{"compound": "NbO4V", "space_group": "P21/c", "method": "r2SCAN+U", "hole mass (at 7° from c) [m_e]": 13, "hole mass (along b) [m_e]": 15, "hole mass (at 7° from the normal to the bc plane) [m_e]": 22}
{"compound": "ordered Cs0.5K0.5FeBr4", "space_group": "P-1", "method": "r2SCAN+U+rVV10 shifted to the HSE06 gap", "refractive index at 589 nm (at 33° from b)": 1.89, "refractive index at 589 nm (at 51° from a)": 1.91, "refractive index at 589 nm (at 27° from c)": 1.93}
{"compound": "CuRuTi4", "space_group": "P4/mmm", "method": "r2SCAN", "absorption of a small sphere in water (400 to 700 nm) [μm²/μm³]": 12, "absorption of a small sphere in water (700 to 1350 nm) [μm²/μm³]": 4.2}
{"compound": "Ho3PaS8Tl3", "space_group": "R-3m", "method": "r2SCAN+rVV10", "hole mass (along c) [m_e]": 25}
{"compound": "Co5Ti6", "space_group": "Cmmm", "method": "r2SCAN", "states at the Fermi level [per eV per atom]": 0.70}
{"compound": "Ba4MnN4", "space_group": "P-1", "method": "HSE06", "theoretical least direct gap [eV]": 0.67}
{"compound": "Ca3Ga4Ru4", "space_group": "I-43m", "method": "r2SCAN", "remark": "metallic, and in good metals electrons carry most of the heat", "bulk over shear modulus": 2.32, "longitudinal sound speed [km/s]": 5.07, "transverse sound speed [km/s]": 2.65, "mean sound speed [km/s]": 2.97, "Debye temperature [K]": 325, "minimum lattice thermal conductivity [W/(m K)]": 0.78}
{"compound": "Mn2NiS4", "space_group": "Fd-3m", "method": "r2SCAN", "permittivity at 633 nm (ε1)": 3.1, "permittivity at 633 nm (ε2)": 7.8}